DFT results

We ran r2SCAN on an O atom (bonded to 3 In at 2.04 to 2.10 Å) in a-InGaZnO4 (pristine structure from quench run 4) (remark: such values missed their lab check; a learned potential made the glass) and found that its electric quadrupole coupling constant C_Q of the O-17 nucleus is 5.02 MHz and its quadrupole asymmetry parameter η is 0.29.